{"compound": "In_Hf point defect close to the interface of amorphous HfO₂ on amorphous In₃GaZn₂O₈", "system": "distance to interface 2 = 0.7 Å, in a-HfO₂, O coordination number 8", "method": "HSE06", "remark": "one site in one model; a metastable level; includes a wider rearrangement of the stack; involves a charge at which the stack's own anions bond to each other; this method missed its lab check", "transition level above valence band of amorphous In3GaZn2O8 (+1/0) [eV]": 1.21, "transition level below conduction band of amorphous In3GaZn2O8 (+1/0) [eV]": 1.05, "transition level above valence band of amorphous HfO2 (+1/0) [eV]": 1.17, "transition level below conduction band of amorphous HfO2 (+1/0) [eV]": 4.38}